{"formula": "PdV7Ge4", "sg": "P-3m1", "case": "on the lattice of PdNi7Ge4", "xc": "r2SCAN", "near-Fermi-level density of states (DOS, window half-width ≈ 0.4 eV) [states/eV per atom]": 0.834}
{"formula": "TiNbSi4", "sg": "C2/m, #12", "case": "-1.5% equibiaxial strain in (001)", "xc": "MGGAC", "near-Fermi-level density of states (DOS, window half-width ≈ 0.4 eV) [states/eV per atom]": 0.362}
{"formula": "SrLaCu2Ga12", "sg": "I4/mmm, #139", "xc": "PBEsol", "near-Fermi-level density of states (DOS, window half-width ≈ 0.4 eV) [states/eV per atom]": 0.251}
{"formula": "TaNb2MoC4", "sg": "P-1, #2", "case": "C2/m ordered phase", "xc": "r2SCAN", "near-Fermi-level density of states (DOS, window half-width ≈ 0.4 eV) [states/eV per atom]": 0.348}